We ran r2SCAN with HSE06's shift on amorphous SiO2-K2O-B2O3 (20 mol% K2O and 13.3 mol% B2O3, balance SiO2) (remark: a learned potential made the glass) and found that its computed Tauc gap is 6.40 eV and its refractive index at 633 nm is 1.454.